First-principles data

Q: What does r2SCAN give for an O vacancy with added N near the interface of monoclinic HfO2(001) on amorphous SiO2 (z = 0.5 Å into m-HfO2, with z = 0 at interface 2) (remark: one site in one model; not checked against measurements)?
A: The binding energy of N relative to a free N atom (positive if bound), charge state 0 before and after binding is 6.04 eV, the binding energy of N relative to a free N atom (positive if bound), charge state -1 before and after binding is 8.96 eV and the binding energy (positive if bound) relative to a free N atom (Fermi level at the CBM of monoclinic HfO2) is 8.96 eV.